Calculated properties

We ran DFT (r2SCAN) on interstitial Be in amorphous W2C (starting positions at the largest voids, after relaxation, mean over sites) (remark: not checked against measurements; a learned potential made the glass; the glass settled further at some sites) and found that its E_sol (ref. bulk Be) is -0.29 eV. When Ga on As's site next to N on As's site in zinc-blende GaAs (F-43m) (charge -2, atom: Ga with 4 Ga at 2.36 to 2.40 Å, part of the defect) is calculated with HSE06 ΔSCF on r2SCAN geometries (remark: such values missed their lab check, which had only other elements; one k-point can split like atoms by about 0.3 eV), the binding-energy shift of the Ga 2p photoemission peak from its position in the defect-free material is -2.24 eV. When a surface N atom (bonded to H and 3 Ga; level with the adsorbate-free surface's top heavy atom) beside the adsorbed product of the step NH3 → NH2* + H* (NH3 dissociates at a bond to H) on clean GaN(10-10) (1.01 nm⁻² coverage) is calculated with HSE06 ΔSCF on r2SCAN+rVV10 geometries (remark: its lab check passed, but had no case like this; the product may have lower forms), the EB(N 1s) (adsorbate-free surface E_vac = 0, calibrated to one experimental line) is 402.90 eV and the N 1s binding energy shift relative to the substrate peak is 1.11 eV. We ran r2SCAN ΔSCF on r2SCAN+rVV10 geometries on a surface Al atom (bonded to 3 N, and to Cl of the adsorbate; 1.7 Å below the adsorbate-free surface's top heavy atom; one of 3 alike) beside intact adsorbed SiCl4 on (0001) surface of AlN with three fluorine atoms for every four outermost aluminum atoms (1.00 nm⁻² coverage) (remark: its lab check passed, but had no case like this; the slab has an unscreened polarization field; the slab's own field lowers the top's lines by roughly 0.55 eV against the substrate's; at best metastable, as a reacted form is lower; a bond of the surface opens) and found that its Al 2p3/2 binding energy shift relative to the substrate peak is 0.51 eV and its initial-state contribution to the substrate-referenced aluminum 2p3/2 binding-energy shift is 0.43 eV.